First-principles data

Q: What does ωB97M-V//r²SCAN+rVV10 give for the reaction O-H* + Ru(EtCp)2 → O-Ru(EtCp)* + EtCpH (Ru(EtCp)2 = bis(ethylcyclopentadienyl)ruthenium) at a full inhibitor layer of trimethoxy(propyl)silane (bound by Si(nPr)(OMe)3 + H* → SiC5H13O2* + CH4O; 2.8 per nm²), less one molecule per cell, on a-SiO₂ slab with 4.1 surface OH per nm² (1.45 nm² cell) (remark: not checked against measurements; one patch of a glass that a learned potential made; the slab has a lower form)?
A: The transition-state energy relative to the separated reactants is 1.68 eV, the barrier height measured from the adsorbed state is 2.61 eV, the ΔE_rxn (separated reactants → adsorbed products) is 0.80 eV and the ΔE_rxn (separated reactants → separated products) is 2.05 eV.

Q: What does optB88-vdW//r²SCAN+rVV10 give for the reaction Hf(MeCp)2Me(OMe) → C14H19HfO* + H* (by C-H scission; Hf(MeCp)2Me(OMe) = methoxo(methyl)bis(methylcyclopentadienyl)hafnium) at a full inhibitor layer of bis(dimethylamino)dimethylsilane (bound by SiMe2(NMe2)2 → SiC6H17N2* + ½ H2; 1.9 per nm²), less one molecule per cell, on clean (0001) facet of Ru (1.57 nm² cell) (remark: not checked against measurements)?
A: The transition-state energy relative to the separated reactants is -0.75 eV, the barrier height measured from the adsorbed state is 0.55 eV, the ΔETS, inhibited minus uninhibited surface, each at its best site is 0.82 eV and the ΔE_rxn (separated reactants → adsorbed products) is -1.49 eV.

Q: What does HSE06-D3(BJ)//r²SCAN+rVV10 give for the reaction [C5H7O2]* + WCl5 → Cl* + [C5H7O2]WCl4 at a full inhibitor layer of acetylacetone (enol) (bound by Hacac + NH2* → C5H7O2* + NH3; 3.4 per nm²), less one molecule per cell, on amorphous Si₃N₄ with 4.3 NH₂ and 4.3 NH per 100 Å² of surface (1.16 nm² cell) (remark: not checked against measurements; its edge-sharing tetrahedra may be unusually reactive; one patch of a glass that a learned potential made; the slab has a lower form)?
A: The transition-state energy relative to the separated reactants is 1.99 eV, the barrier height measured from the adsorbed state is 3.64 eV, the ΔE_rxn (separated reactants → adsorbed products) is -0.37 eV and the ΔE_rxn (separated reactants → separated products) is -0.82 eV.